{"compound": "trigonal Na₂GeTeO₆", "space_group": "P3̄1c, trigonal", "system": "at T = 600 K", "method": "DFT-r2SCAN", "lattice thermal conductivity along the a axis [W/m·K]": 5.0, "lattice thermal conductivity κl in the b direction [W/m·K]": 5.0, "lattice thermal conductivity along the c axis [W/m·K]": 1.7}
{"compound": "cubic CoAsS (cobalt sulfarsenide)", "space_group": "P2₁3, cubic", "system": "p-type conduction", "method": "HSE06 with spin–orbit coupling", "peak thermoelectric power factor per relaxation time at room temperature [×10¹⁰ W/(m K² s)]": 28, "peak thermoelectric power factor per relaxation time at 600 K [×10¹⁰ W/(m K² s)]": 80, "peak thermoelectric power factor per relaxation time at 900 K [×10¹⁰ W/(m K² s)]": 120}